Calculated properties

Compound; System; Theory; Remark; Result
monoclinic (P21/c) HfO2 with Mg on 3.12% of the cation sites and compensating vacancies on 1.56% of the O sites; clamped to the polar phase's (001) plane at -3% biaxial strain, in its own lowest orientation, one quasi-random Hf31MgO63 cell; r2SCAN+rVV10; -; "average Z*_Born(Mg) 2.26 e; average Z*_Born(Hf) 5.12 e; average Z*_Born(O) -2.55 e"
Mg-substituted m-phase Hf0.5Zr0.5O2 (P21/c) with a Mg cation fraction of 3.12% and a compensating O-vacancy fraction of 1.56%; epitaxially strained to the (111) plane of the polar phase at 0% biaxial strain, in its own lowest-energy orientation, single Zr16Hf15MgO63 SQS; r2SCAN+rVV10; the monoclinic phase is strongly distorted; "average Z*_Born(Mg) 2.29 e; average Z*_Born(Hf) 5.20 e; average Z*_Born(Zr) 5.28 e; average Z*_Born(O) -2.62 e"